Simulation summary

Task: estimate the DD-PBE0 on HSE06 geometries result for Pd on the Si site (Pd(Si)) in 4H-silicon carbide (space group P63mc) (4H polytype, charge -2, spin 1, on the hexagonal site of Si, about C3v symmetry, nucleus: Pd with 4 C at 2.09 to 2.14 Å, part of the defect and with the most spin) (remark: the ground state is unsure).
Answer: site spin magnetisation (Voronoi-cell integration) 0.732 electrons

Q: What does hybrid DFT (HSE06) give for Li on the Ga site (Li(Ga)) in zinc-blende gallium phosphide (space group F-43m) (charge -1, spin 1/2, about C3v symmetry, nucleus: Ga with 4 P at 2.34 to 2.38 Å, 2.34 Å from the atom with the most spin, mean of 3 alike)?
A: The site spin magnetisation (Voronoi-cell integration) is 0.003 electrons, the spin-up minus spin-down s occupation in the atom's PAW sphere is -0.004 electrons, the p-projected spin magnetization within the atom's PAW sphere is -0.003 electrons and the d contribution to the site's PAW-sphere spin magnetisation is 0.010 electrons.

Task: estimate the PBEsol on HSE06 geometries result for H at an interstitial site neighboring Al on the Hf site (H(i)–Al(Hf)) in hafnium oxide (HfO2) (space group Pca21) (charge -1, spin 1/2, about C1 symmetry, nucleus: Hf with 7 O at 2.03 to 2.27 Å, 5.91 Å from the atom with the most spin) (remark: this charge is never the stable one; the electron may be partly the host's own).
Answer: site spin magnetisation (Voronoi-cell integration) 0.004 electrons

Q: What does r²SCAN on HSE06 geometries give for Y on the Hf site neighboring Ti on the Hf site (Y(Hf)–Ti(Hf)) in HZO (HfZrO4) (space group Pc) (polar orthorhombic phase, Hf and Zr in alternate (001) planes, charge 0, spin 1/2, about C1 symmetry, nucleus: Zr with 7 O at 2.03 to 2.29 Å, 2.27 Å from the atom with the most spin) (remark: a lower, rearranged state exists)?
A: The site spin magnetisation (Voronoi-cell integration) is -0.006 electrons.

Q: What does r²SCAN on HSE06 geometries give for Zr on the Al site neighboring Zn on the Al site (Zr(Al)–Zn(Al)) in w-aluminum nitride (charge -1, spin 1/2, about Cs symmetry, nucleus: Al with 4 N at 1.84 to 1.90 Å, 3.26 Å from the atom with the most spin, mean of 2 alike)?
A: The site spin magnetisation (Voronoi-cell integration) is 0.008 electrons.

Task: estimate the r²SCAN on HSE06 geometries result for Al on Zr's site next to interstitial H in monoclinic ZrO2 (space group P21/c) (charge -1, spin 1/2, about C1 symmetry, nucleus: Zr with 7 O at 2.07 to 2.32 Å, 3.32 Å from the atom with the most spin) (remark: this charge is never the stable one).
Answer: site spin magnetisation (Voronoi-cell integration) 0.076 electrons

Q: What does DD-PBE0 on HSE06 geometries give for substitutional S neighboring substitutional Ga (S(Si)–Ga(Si)) in diamond cubic silicon (charge 0, spin 1/2, about C3v symmetry, nucleus: Si with 4 Si at 2.35 to 2.37 Å, 3.78 Å from the atom with the most spin, mean of 6 alike) (remark: probably depends on the cell's size)?
A: The site spin magnetisation (Voronoi-cell integration) is 0.014 electrons.

Q: What does DD-PBE0 on HSE06 geometries give for the C–vacancy pair (V(Ge)–C(Ge)) in germanium-I (at the measured lattice, charge -2, spin 1, about Cs symmetry, nucleus: Ge with 4 Ge at 2.44 to 2.48 Å, 3.55 Å from the atom with the most spin)?
A: The site spin magnetisation (Voronoi-cell integration) is 0.036 electrons.

Task: estimate the hybrid DFT (HSE06) result for Ag on the Ga site (Ag(Ga)) in cubic gallium arsenide (charge -1, spin 1/2, about C1 symmetry, nucleus: Ga with 4 As at 2.42 to 2.46 Å, 2.42 Å from the atom with the most spin) (remark: sensitive to the k-mesh).
Answer: site spin magnetisation (Voronoi-cell integration) 0.003 electrons, spin-up minus spin-down s occupation in the atom's PAW sphere -0.003 electrons, p-projected spin magnetization within the atom's PAW sphere -0.004 electrons and d contribution to the site's PAW-sphere spin magnetisation 0.006 electrons

Task: estimate the r²SCAN on HSE06 geometries result for As on the Ge site (As(Ge)) in rutile germanium dioxide (space group P42/mnm) (charge 0, spin 1/2, about D2h symmetry, nucleus: Ge with 6 O at 1.87 to 1.92 Å, 2.9 Å from the atom with the most spin, mean of 2 alike) (remark: this charge is never the stable one).
Answer: site spin magnetisation (Voronoi-cell integration) 0.007 electrons

Q: What does PBEsol on HSE06 geometries give for a N self-interstitial neighboring Mn on the Ga site (N(i)–Mn(Ga)) in wurtzite gallium nitride (space group P63mc) (charge +1, spin 2, about Cs symmetry, nucleus: Mn with 5 N at 1.83 to 2.03 Å, part of the defect and with the most spin) (remark: a state with opposed spins is lower; not HSE06's ground state)?
A: The site spin magnetisation (Voronoi-cell integration) is 2.817 electrons.

Task: estimate the r²SCAN on HSE06 geometries result for Au on the Sn site (Au(Sn)) in tetragonal rutile tin dioxide (charge -1, spin 1, about D2h symmetry, nucleus: Sn with 6 O at 2.02 to 2.08 Å, 3.2 Å from the atom with the most spin, mean of 2 alike) (remark: the ground state is unsure).
Answer: site spin magnetisation (Voronoi-cell integration) 0.002 electrons

Task: estimate the DD-PBE0 on HSE06 geometries result for Mn on the La site (Mn(La)) in hexagonal lanthanum oxide (space group P-3m1) (charge -1, spin 5/2, about C3v symmetry, nucleus: La with 7 O at 2.35 to 2.81 Å, 5.52 Å from the atom with the most spin).
Answer: site spin magnetisation (Voronoi-cell integration) 0.002 electrons